| crystal | theory | remark | result |
|---|---|---|---|
| C diffusion along the Σ13 (31-40)[0001] symmetric tilt grain boundary in hcp Ru | PBEsol | the same calculation in r2SCAN missed its lab check | E_a along [0001], with any defect formation energy included 0.89 eV; E_a along [5-720], with any defect formation energy included 2.01 eV; change in diffusion activation energy from bulk to boundary (direction of lowest activation energy) -0.69 eV; difference between grain-boundary and bulk activation energies plus segregation energy (lowest-barrier direction) -1.99 eV |
| grain boundary diffusion of Sn along the Σ5 (310)[001] symmetric tilt grain boundary in fcc Rh | PBEsol | the same calculation in r2SCAN missed its lab check; may depend on the cell's width | E_a along [1-30], with any defect formation energy included 2.08 eV; change in diffusion activation energy from bulk to boundary (direction of lowest activation energy) -1.67 eV; difference between grain-boundary and bulk activation energies plus segregation energy (lowest-barrier direction) -2.31 eV |
| Al diffusion along the Σ13 (431)[-111] symmetric tilt grain boundary in fcc Cu | PBEsol | the same calculation in r2SCAN missed its lab check | E_a along [-111], with any defect formation energy included 1.53 eV; E_a along [2-57], with any defect formation energy included 1.59 eV |
| P diffusion along the Σ7 (321)[-111] symmetric tilt grain boundary in fcc Ir | r²SCAN | this method missed its lab check | E_a along [-111], with any defect formation energy included 1.71 eV; E_a along [1-45], with any defect formation energy included 2.39 eV; change in diffusion activation energy from bulk to boundary (direction of lowest activation energy) -0.41 eV; difference between grain-boundary and bulk activation energies plus segregation energy (lowest-barrier direction) -2.41 eV |